Calculated properties

When indium interstitial in amorphous W2C (initially placed in the largest voids and relaxed, averaged over sites) is calculated with RPBE on r²SCAN geometries (remark: the same calculation in r2SCAN missed its lab check; a learned potential made the glass; single hops understate the barrier to diffusion), the smallest single-jump activation barrier is 2.55 eV. We ran PBEsol on HSE06 geometries on Ca on Al's site next to Hf on Al's site in alpha-Al2O3 (R-3c) (charge +2, spin 1, about C1 symmetry, nucleus: O with 3 Al at 1.86 to 1.93 Å and 1 Ca at 2.14 Å, 2.14 Å from the atom with the most spin) and found that its ¹⁷O hyperfine coupling (Axx + Ayy + Azz)/3 is -22.1 MHz, its electron–nuclear dipolar coupling constant T for ¹⁷O (A∥ = A_iso + 2T) is -27.9 MHz, its ¹⁷O quadrupole coupling constant is -4.55 MHz and its N↑ − N↓ in the atom's Voronoi cell is 0.345 electrons. When In-on-Hf substitutional defect near the amorphous HfO2/amorphous InGaZnO4 heterointerface (distance to interface 1 = 0.4 Å, in a-HfO2, O coordination number 6) is calculated with r2SCAN meta-GGA (remark: one site in one model; a metastable level in HSE06; not converged with the cell's size; the same calculation in HSE06 missed its lab check), the Et − Ev (0/-1), a-InGaZnO4 is 0.56 eV. When the bound I–vacancy pair, with the vacancy on the Ni site, in Ni2Al3 (P-3m1) (I with 4 Ni and 5 Al neighbors, one Al leaving its site to form the antisite Al_Ni) is calculated with r2SCAN meta-GGA, the partial charge on iodine from Bader analysis is -0.56 e and the QTAIM atomic basin volume of I is 25.6 Å³. When the gas-phase dissociation Ru(CO)3(NCMe)⁻ (rearranged) → Ru(CO)2(NCMe)⁻ + CO (NCMe: acetonitrile) is calculated with ωB97M-V//ωB97X-D3(BJ) (remark: not checked against measurements; the ion may have a lower form), the dissociation energy at 0 K is 1.04 eV. When Ta migration by the vacancy mechanism in Ru2Al3 (I4/mmm) (starting from Ta on Ru's site and a vacancy of Ru, whose lowest pair has Ta moved to Al's site) is calculated with r2SCAN meta-GGA (remark: this method missed its lab check; an upper bound), the Ea for diffusion at constant cv is 3.16 eV. When C substituting for Be in wurtzite BeO (P63mc) (q = -2, C relaxed into a vacancy–C_i-like complex, phonon–electron scattering omitted, n_def = 1 × 10^20 cm^-3) is calculated with HSE06 (partly with r²SCAN force constants) + T-matrix and Boltzmann transport (remark: the same calculation in r2SCAN missed its lab check on dopants that give free carriers; the defect's scattering is probably a little low), the in-plane (⊥ c) lattice thermal conductivity at 300 K is 128 W/(m K) and the κL ∥ c at 300 K is 128 W/(m K). When the reaction Rh(CH2CHCH2)(CO)2* → Rh(CH2CHCH)(CO)2* + H* on Rh(211) precovered with 7.5 NH per nm² (1.07 nm² cell) is calculated with harmonic transition-state theory on RPBE//rev-vdW-DF2 (remark: the layer rearranges into a higher form than its reference, and a lower one may exist; may be too fast, as any rise to the separated fragments isn't counted), the log10 of the forward rate coefficient in s⁻¹ at 200 °C is 1.1, the log10 of the forward rate coefficient in s⁻¹ at 300 °C is 3.1, the log10 of the forward rate coefficient in s⁻¹ at 400 °C is 4.5 and the decadic logarithm of the reactive sticking coefficient at 300 °C in the absence of blocking by the layer is -17.0. We ran r²SCAN + T-matrix and Boltzmann transport on La substituting for Ga in wurtzite GaN (q = +1, spin 1/2, defects at 1×10²⁶ m⁻³, phonon-electron scattering omitted, mean over crystal directions) (remark: this method missed its lab check on dopants that give free carriers; the defect's scattering is probably a little low; leaves out scattering by the defect's spin or reorientation; rough, as its electronic state depends on the k-points; sensitive to a small gap between the defect's levels) and found that its lattice thermal conductivity κL at 200 K is 85.1 W/(m K), its lattice thermal conductivity κL at 400 K is 58.2 W/(m K) and its lattice thermal conductivity κL at 600 K is 45.9 W/(m K). We ran HSE06 ΔSCF on r²SCAN+rVV10 geometries on a surface F atom (bonded to Si, and to Zr of the adsorbate; level with the adsorbate-free surface's top heavy atom) beside reacted ZrCp(NMe2)3 (split into C9H17FN2Zr (with F from the slab, on F) and C2H6N (on Si)) on Si(100)-(2×1), with one F on each dimer atom (coverage 0.85 per nm²) (remark: its lab check passed, but had no case like this; other products may be lower) and found that its F 1s core ionization energy (relative to the vacuum level of the surface with no adsorbate, calibrated using one experimental peak) is 691.95 eV. We ran HSE06 hybrid DFT on a P interstitial in ordered Mg0.75Cd0.25Te (P-43m) (alloy with ordered site occupancies) (remark: a lower state may be missing; the guest may have taken a host atom's site; spin-orbit coupling matters here, and is left out; a charge may not be stable; the host's gap may be too narrow; this method missed its lab check) and found that its (+/3+) defect level above the top of the valence band is 0.25 eV and its (+/3+) defect level below the bottom of the conduction band is 2.50 eV. When the Mn-Mn pair (Mn on Cu's site) in CuAl2 (I4/mcm) (θ phase structure, 96-site supercell) is calculated with PBEsol on rescaled r²SCAN geometries (remark: not checked against measurements; the functionals find different magnetic states), the Eb of the most stable configuration found (Eb > 0 for attraction) is 0.371 eV. When a C atom (in C3H10NOSn; bonded to 3 H and N; one of 2 alike) of the adsorbed product of the step O-SnMe(NMe2)2* + H2O → O-SnMe(NMe2)(OH)* + HNMe2 (earlier: SnMe(NMe2)3 binds at O-H and loses NMe2 as HNMe2) on (0001) face of wurtzite-structure ZnO after hydroxylation, carrying 5.6 OH bridges per nm² (θ = 0.92 nm⁻²) is calculated with r²SCAN ΔSCF on r²SCAN+rVV10 geometries (remark: its lab check passed, but had no case like this; the slab has an unscreened polarization field; the slab's own field lowers the top's lines by roughly 0.2 eV against the substrate's; the product may have lower forms), the C 1s core ionization energy (relative to the vacuum level of the surface with no adsorbate, calibrated using one experimental peak) is 288.96 eV. We ran PBEsol on r²SCAN geometries on the recoil ejection of WO from the surface of W(110) surface with θ_O = 0.5 ML in threefold hollow sites and (2×1) order (kick along the outward normal to the group WO as a whole with ligands that it shared with its neighbours, which has 10 W-W and 2 O-W bonds to the surface and whose W lies 1.20 Å below the highest atom, 1.13 nm² cell at 0 K) (remark: the same calculation in r2SCAN missed its lab check on differences between elements' cohesive energies) and found that its unrelaxed removal energy of neutral WO (all atoms fixed) is 13.02 eV. We ran binary-encounter-Bethe (BEB) theory on G0W0 levels//ωB97X-D3(BJ) on gaseous Ti(O)H2 (name: dihydridooxotitanium) (remark: not checked against measurements) and found that its maximum total ionisation cross section by electron impact is 6.47 Å² and its peak position of the electron-impact ionization cross section is 78 eV. We ran HSE06 on r²SCAN geometries on diamond-cubic Ge (Fd-3m) with 3.12% of its atoms replaced by Cd (1.4×10²¹ cm⁻³) (periodic charge-neutral doping, pristine r2SCAN lattice constants, SOC not included, using the L-valley conduction band edge) (remark: not checked against measurements) and found that its EV(doped) − EV(undoped) with the host cores aligned is 0.463 eV, its spectral weight retained by the valence band edge is 79 %, its Cd character at the top of the valence band is 7.5 %, its energy shift of the bottom of the conduction band on doping, with the cores of the host atoms lined up is 0.130 eV, its unfolded spectral weight of the conduction band minimum is 86 % and its Cd share of the CB edge is 0.9 %. When tetragonal P42/nmc ZrO2 (epitaxially strained to the (101) plane of the polar phase at +1% biaxial strain, in its own lowest-energy orientation) is calculated with DFT-LDA (remark: the same calculation in r2SCAN+rVV10 missed its lab check), the energy above the polar Pca2_1 film is 11.1 meV per formula unit. When SiH3OC(CH3)(CHC(CH3)(O)) adsorbed on Ni/Si-terminated NiSi(010) (axes b < a < c) is calculated with r²SCAN+rVV10//rev-vdW-DF2 (remark: the same calculation in rev-vdW-DF2 missed its lab check on binding energies; a lower, chelated state may have been missed), the free energy of adsorption with harmonic vibrational contributions at 200 °C and 10 Pa is -2.11 eV, the free energy of adsorption with harmonic vibrational contributions at 300 °C and 10 Pa is -1.76 eV and the free energy of adsorption with harmonic vibrational contributions at 400 °C and 10 Pa is -1.40 eV. We ran r2SCAN meta-GGA on F on O's site next to La on Hf's site in HfZrO4 (Pc) (an ordered alloy, in its lowest form at each charge) (remark: not checked against measurements) and found that its minimum principal component of the elastic dipole tensor for q = 0 (positive = expansive) is 15.6 eV, its intermediate eigenvalue of the elastic dipole tensor in charge state 0 (positive for lattice expansion) is 19.5 eV and its P1 in the 0 charge state (elastic dipole principal values ordered P1 ≥ P2 ≥ P3, positive for dilatation of the crystal) is 21.0 eV. When an O atom (bonded to 2 In and 2 Zn; 3.58 Å from the defect) at an O vacancy (charge 0; the missing O was bonded to 1 In and 3 Zn; nearest metals In at 1.4 Å, Zn at 1.9 Å, Zn at 2.0 Å, Zn at 2.2 Å and Zn at 3.2 Å) in amorphous In-Ga-Zn oxide (In:Ga:Zn = 2:1:3) is calculated with r2SCAN meta-GGA (remark: not checked against measurements; a learned potential made the glass; with the core hole its sign may differ), the O 1s BE shift (initial state only) vs. mean O BE of the defect-free film is 0.24 eV and the initial-state chemical shift of the O 1s XPS binding energy from the same atom's defect-free value is 0.09 eV. When substitutional Ga on the Ta site 0.6 Å below the N-terminated ε-TaN(10-11) surface (gallium relaxes away from the ideal site) is calculated with r²SCAN+rVV10 on rescaled rev-vdW-DF2 geometries (remark: the same calculation in rev-vdW-DF2 missed its lab check on pure metals), the substitution energy of Ga for Ta (Ga referenced to gas-phase GaH3 minus 3/2 H2, Ta to solid Ta) is -0.12 eV and the segregation energy E_seg with respect to the same type of site at a depth of 3.7 Å (negative if this site is favoured) is -3.01 eV. We ran RPBE on a single Hf adatom at a close-packed step on vicinal Ag(100) (remark: the same calculation in r2SCAN+rVV10 missed its lab check on metal adatoms; the adatom is metastable, as it's lower once it enters or rearranges the surface) and found that its adsorption energy at the step foot, relative to the free atom (negative = bound) is -3.351 eV. When Hf substituting for Ga in zinc blende GaAs (neutral charge state, 1 unpaired electron, defect concentration 1 × 10²⁰ cm⁻³) is calculated with r²SCAN + T-matrix and Boltzmann transport (remark: this method missed its lab check; leaves out scattering by the defect's spin or reorientation; the force constants are rough; sensitive to a small gap between the defect's levels), the mean inverse phonon lifetime at 0.5 THz from the defect mass difference alone is 0.029 ns⁻¹, the mean inverse phonon lifetime at 1 THz from the defect mass difference alone is 0.76 ns⁻¹, the mean inverse phonon lifetime at 1.5 THz from the defect mass difference alone is 14 ns⁻¹, the mean inverse phonon lifetime at 2 THz from the defect mass difference alone is 59 ns⁻¹, the mean inverse phonon lifetime at 3 THz from the defect mass difference alone is 22 ns⁻¹ and the mean inverse phonon lifetime at 4 THz from the defect mass difference alone is 7.5 ns⁻¹. We ran r2SCAN meta-GGA on interstitial oxygen near the interface between amorphous Al2O3 and the underlying amorphous In3GaZn2O8 (2.3 Å into the amorphous Al2O3 from interface 1, bonded to 2 O at charge +2, bonded to 1 Al + 1 In + 1 Zn at charge -2, Fermi level at the VBM of amorphous In3GaZn2O8, against O2 molecules) (remark: one site in one model; not converged with the cell's size; its depth differs with its charge; not checked against measurements) and found that its defect formation energy E_f for q = +2 is 1.35 eV.